- Nb3VO10 in P1, +1.6% biaxial strain in the (001) plane, other dimensions held: PET-OMAD-S (machine-learned potential) energy relative to the unstrained cell 4.682 meV/atom, mean in-plane stress, positive in tension 3.840 GPa
- tetragonal Pt$_5$CuP in P4/mmm, #123, ε_[100] = -1.2%, uniaxial: PET-MAD-S 1.6 (machine-learned potential) energy relative to the unstrained cell 1.040 meV/atom, uniaxial stress, positive in tension -1.899 GPa
- tetragonal Mg$_2$SeS in P$\bar{4}$m2, #115, [100] axis strained by -3%, remaining dimensions unchanged: DFT (r2SCAN) energy relative to the unstrained cell 6.368 meV/atom, uniaxial stress, positive in tension -2.797 GPa
- tetragonal V$_2$CoIrSi$_2$ in P$\bar{4}$m2, #115, ε_[110] = +1%, uniaxial: PET-MAD-S 1.6 (machine-learned potential) energy relative to the unstrained cell 1.019 meV/atom, uniaxial stress, positive in tension 2.172 GPa
- BaNb2O6 in Pmma, +2.4% biaxial strain in the (001) plane: DFT (PBEsol) energy relative to the unstrained cell 14.39 meV/atom, mean in-plane stress, positive in tension 6.693 GPa
- cubic IrSbTe in P2$_1$3, #198, -1% biaxial strain parallel to (111): MACE-MPA-0+D3(BJ) (machine-learned potential) energy relative to the unstrained cell 3.633 meV/atom, mean in-plane stress, positive in tension -2.717 GPa
- rhombohedral Rh$_2$RuAl$_4$ in R3m, #160, +1% biaxial strain parallel to (0001): hybrid DFT (HSE06) energy relative to the unstrained cell 2.695 meV/atom, mean in-plane stress, positive in tension 2.865 GPa
- hexagonal HfNiGa in P$\bar{6}$2m, #189, ε_[0001] = +1%, uniaxial: DFT (r2SCAN) (remark: doubtful: the k-mesh, or the interpolation on it, may be too coarse) energy relative to the unstrained cell 0.734 meV/atom, uniaxial stress, positive in tension 1.359 GPa